Computed values

At the r2SCAN level, ordered Hf$_{0.5}$Ti$_{0.5}$VO$_4$ [No. 35] shows a cell parameter a of 6.470 angstrom, a lattice constant b of 6.517 angstrom, a lattice constant c of 6.029 angstrom, a theoretical density of 5.959 g cm⁻³, a mean distance to the closest neighbouring atom of 1.921 angstrom and a smallest first-neighbour distance of vanadium of 1.883 angstrom.
According to r2SCAN, Cu$_{15}$Al$_4$ [No. 123] has a cell parameter a of 3.612 angstrom, a lattice constant c of 17.92 angstrom, a theoretical density of 7.535 g cm⁻³, a mean distance to the closest neighbouring atom of 2.517 angstrom, a smallest first-neighbour distance of copper of 2.414 angstrom and a longest Cu–neighbour distance in the first coordination sphere of 2.588 angstrom.
At the PBEsol level, ordered InGa$_{0.5}$Al$_{0.5}$O$_3$ [No. 146] (+1% strain applied along the [0001] axis) shows a cell parameter a of 5.192 angstrom, a lattice constant c of 13.71 angstrom, a theoretical density of 6.573 g cm⁻³, a mean distance to the closest neighbouring atom of 1.958 angstrom, a smallest first-neighbour distance of aluminum of 1.894 angstrom and a longest Al–neighbour distance in the first coordination sphere of 2.001 angstrom.
According to PBEsol, calcium bromide chloride [No. 10] (+2.4% (001) biaxial strain) has a cell parameter a of 6.683 angstrom, a lattice constant b of 4.324 angstrom, a lattice constant c of 6.299 angstrom, a theoretical density of 2.844 g cm⁻³, a mean distance to the closest neighbouring atom of 2.780 angstrom and a smallest first-neighbour distance of bromine of 2.876 angstrom.
According to PBEsol, CdZn$_2$O$_3$ [No. 156] has a cell parameter a of 3.314 angstrom, a lattice constant c of 16.50 angstrom, a theoretical density of 6.159 g cm⁻³ and a mean distance to the closest neighbouring atom of 1.991 angstrom.
According to PBEsol, Sb$_2$SeTe$_2$ [No. 12] (+1.5% (001) biaxial strain) has a cell parameter a of 20.12 angstrom, a lattice constant b of 4.251 angstrom, a lattice constant c of 7.170 angstrom, a theoretical density of 6.330 g cm⁻³, a mean distance to the closest neighbouring atom of 2.891 angstrom and a smallest first-neighbour distance of tellurium of 2.984 angstrom.
At the r2SCAN level, ordered Ge$_{2.5}$Si$_{1.5}$C [No. 8] shows a cell parameter a of 19.02 angstrom, a lattice constant b of 3.614 angstrom, a lattice constant c of 5.134 angstrom, a theoretical density of 4.601 g cm⁻³, a mean distance to the closest neighbouring atom of 2.078 angstrom and a ∠(a, c) of the conventional cell of 105.4 degrees.
At the PBEsol level, Sr$_6$CN$_2$Te [No. 123] (pressure: 6 GPa) shows a cell parameter a of 4.835 angstrom, a lattice constant c of 9.788 angstrom, a theoretical density of 5.032 g cm⁻³, a mean distance to the closest neighbouring atom of 2.613 angstrom, a smallest first-neighbour distance of nitrogen of 2.413 angstrom and a longest N–neighbour distance in the first coordination sphere of 2.481 angstrom.